DFT results

Within TASK on r²SCAN geometries, bulk AlP (F-43m) in which C substitutes for 6.25% of the Al (N_C = 1.5×10²¹ cm⁻³) (periodic dopants in charge state q = 0, undoped lattice parameters from r2SCAN, w/o SOC) (remark: not checked against measurements) is found to have a VBM shift upon doping, with host-core alignment of 0.093 eV, a fraction of spectral weight preserved at the valence band edge of 94 %, a C character at the top of the valence band of 0.8 %, a minority-minus-majority spin splitting of the valence band maximum (VBM) of 0.034 eV, a shift of the conduction band minimum on doping, referenced to the host atomic cores of -0.001 eV and a fraction of spectral weight preserved at the conduction band edge of 91 %.

Within TASK on r²SCAN geometries, InGaZnO4 (space group R3m) with 6.25% W substitution on the Ga sublattice (7.7×10²⁰ cm⁻³) (Ga/Zn layer-ordered crystal, charge-neutral dopants repeated periodically, cell at the pristine-host r2SCAN lattice, dopant site 3m, spin-orbit omitted) (remark: not checked against measurements; another form is close in energy, and other methods may prefer it) is found to have a VBM shift upon doping, with host-core alignment of -0.030 eV, a fraction of spectral weight preserved at the valence band edge of 95 %, a W character at the top of the valence band of 0.2 %, a minority-minus-majority spin splitting of the valence band maximum (VBM) of 0.009 eV, a shift of the conduction band minimum on doping, referenced to the host atomic cores of -0.020 eV and a fraction of spectral weight preserved at the conduction band edge of 99 %.

bulk BP (F-43m) in which Te substitutes for 6.25% of the P (N_Te = 2.7×10²¹ cm⁻³) (periodic dopants in charge state q = 0, undoped lattice parameters from r2SCAN, w/o SOC) was studied in HSE06 on r²SCAN geometries (remark: not checked against measurements), where its VBM shift upon doping, with host-core alignment equals -0.082 eV, its fraction of spectral weight preserved at the valence band edge equals 98 %, its Te character at the top of the valence band equals 5.1 %, its shift of the conduction band minimum on doping, referenced to the host atomic cores equals -0.230 eV, its fraction of spectral weight preserved at the conduction band edge equals 99 % and its CBM weight on Te equals 8.7 %.

Within TASK on r²SCAN geometries, antimony-doped Ga2O3 in the α (R-3c) phase (Sb on 6.25% of Ga sites, 2.6×10²¹ Sb atoms per cm³) (periodic dopants in charge state q = 0, undoped lattice parameters from r2SCAN, w/o SOC) (remark: not checked against measurements) is found to have a VBM shift upon doping, with host-core alignment of -0.044 eV, a fraction of spectral weight preserved at the valence band edge of 94 % and a Sb character at the top of the valence band of 0.8 %.

Within HSE06 on r²SCAN geometries, 4H-SiC (P63mc) with V on 2.78% of the C sites (1.3×10²¹ cm⁻³) (periodic array of neutral dopants, site beside 4 Si (hexagonal), at the undoped r2SCAN lattice, site symmetry m, no spin-orbit coupling) (remark: not checked against measurements; another form is close in energy, and other methods may prefer it) is found to have a VBM shift upon doping, with host-core alignment of -0.131 eV, a fraction of spectral weight preserved at the valence band edge of 81 %, a V character at the top of the valence band of 1.1 %, a minority-minus-majority spin splitting of the valence band maximum (VBM) of 0.013 eV, a shift of the conduction band minimum on doping, referenced to the host atomic cores of -0.037 eV and a fraction of spectral weight preserved at the conduction band edge of 85 %.

Cd-substituted GaAlAs2 (P-4m2, 12.5% of the Al sublattice, dopant concentration 1.4×10²¹ cm⁻³) (ordered-alloy model without spin-orbit coupling, periodic arrangement of neutral dopant atoms, undoped bulk r2SCAN cell dimensions) was studied in HSE06 on r²SCAN geometries (remark: not checked against measurements), where its VBM shift upon doping, with host-core alignment equals 0.196 eV, its fraction of spectral weight preserved at the valence band edge equals 88 %, its Cd character at the top of the valence band equals 4.7 %, its shift of the conduction band minimum on doping, referenced to the host atomic cores equals 0.061 eV, its fraction of spectral weight preserved at the conduction band edge equals 97 % and its CBM weight on Cd equals 0.5 %.

Within TASK on r²SCAN+rVV10 geometries, O-substituted 2H-MoS2 (P63/mmc, 2.08% of S replaced, N_O = 7.7×10²⁰ cm⁻³) (bulk layered host at its undoped r2SCAN+rVV10 lattice constants, regularly spaced neutral dopants, without spin-orbit effects) (remark: not checked against measurements) is found to have a VBM shift upon doping, with host-core alignment of 0.022 eV, a fraction of spectral weight preserved at the valence band edge of 98 %, an O character at the top of the valence band of 1.0 %, a shift of the conduction band minimum on doping, referenced to the host atomic cores of 0.030 eV, a fraction of spectral weight preserved at the conduction band edge of 97 % and a CBM weight on O of 0.4 %.

Within r2SCAN, GaAs (F-43m) with Sc on 3.12% of the Ga sites (6.9×10²⁰ cm⁻³) (periodic array of neutral dopants, at the undoped r2SCAN lattice, no spin-orbit coupling) (remark: not checked against measurements) is found to have a VBM shift upon doping, with host-core alignment of -0.073 eV, a fraction of spectral weight preserved at the valence band edge of 96 %, a Sc character at the top of the valence band of 4.0 %, a shift of the conduction band minimum on doping, referenced to the host atomic cores of 0.047 eV, a fraction of spectral weight preserved at the conduction band edge of 91 % and a CBM weight on Sc of 0.1 %.

bulk AlAs (F-43m) in which O substitutes for 6.25% of the As (N_O = 1.4×10²¹ cm⁻³) (neutral dopants in a periodic supercell, lattice constants fixed at the undoped r2SCAN values, 3m site symmetry, without SOC) was studied in TASK on r²SCAN geometries (remark: not checked against measurements), where its VBM shift upon doping, with host-core alignment equals -0.046 eV, its fraction of spectral weight preserved at the valence band edge equals 79 %, its O character at the top of the valence band equals 0.9 %, its minority-minus-majority spin splitting of the valence band maximum (VBM) equals 0.028 eV, its shift of the conduction band minimum on doping, referenced to the host atomic cores equals 0.091 eV and its fraction of spectral weight preserved at the conduction band edge equals 80 %.

BAs (F-43m) with Te on 3.12% of the As sites (1.1×10²¹ cm⁻³) (periodic array of neutral dopants, at the undoped r2SCAN lattice, no spin-orbit coupling) was studied in HSE06 on r²SCAN geometries (remark: not checked against measurements), where its VBM shift upon doping, with host-core alignment equals -0.051 eV, its fraction of spectral weight preserved at the valence band edge equals 100 %, its Te character at the top of the valence band equals 2.1 %, its shift of the conduction band minimum on doping, referenced to the host atomic cores equals -0.113 eV, its fraction of spectral weight preserved at the conduction band edge equals 99 % and its CBM weight on Te equals 6.7 %.

4H-SiC (space group P6₃mc) in which Cd replaces 6.25% of the C atoms (3.0×10²¹ cm⁻³) (uncharged dopants in a regular array, each on a hexagonal site next to 4 silicon atoms, r2SCAN lattice as before doping, 3m symmetry at the dopant, SOC ignored) was studied in r2SCAN (remark: not checked against measurements; the structure may be peculiar to so small a cell; another form is close in energy, and other methods may prefer it), where its VBM shift upon doping, with host-core alignment equals -0.265 eV, its fraction of spectral weight preserved at the valence band edge equals 71 % and its Cd character at the top of the valence band equals 0.3 %.

InSb (F-43m) with P on 3.12% of the Sb sites (4.5×10²⁰ cm⁻³) (periodic array of neutral dopants, at the undoped r2SCAN+rVV10 lattice, no spin-orbit coupling) was studied in TASK on r²SCAN geometries (remark: not checked against measurements), where its VBM shift upon doping, with host-core alignment equals -0.027 eV, its fraction of spectral weight preserved at the valence band edge equals 98 %, its P character at the top of the valence band equals 1.1 %, its shift of the conduction band minimum on doping, referenced to the host atomic cores equals -0.085 eV, its fraction of spectral weight preserved at the conduction band edge equals 97 % and its CBM weight on P equals 2.2 %.